Calculated properties

## isolated slab with 6 metal-atom layers built from bulk ferroelectric Pca21 ZrO2 in the (111) orientation, polar axis ∥ c, adsorbate-free
one-shot HSE06 on r2SCAN+rVV10 orbitals and geometries results
remark: not checked against measurements; the k-mesh can miss a band edge
ionization energy at the positive polar face: 6.08 eV
IP on the negative side of the polarization: 7.91 eV
electron affinity of the positive polar surface: 2.37 eV
electron affinity of the negative polar surface: 4.20 eV
theoretical E_gap (counting any surface states): 3.71 eV